First-principles data

formula  space group  functional  remark  density of states N(E) averaged over approximately EF ± 0.4 eV [states/eV per atom]
Fe2PdZn  #123  PBE  not the ground state; doubtful: the average over energy may be far from the value at the Fermi level itself, and can even change the other way  1.182